## LaTa2Ge2 in I4/mmm
r2SCAN+rVV10 results
net magnetic moment μ: 0.00 μB per atom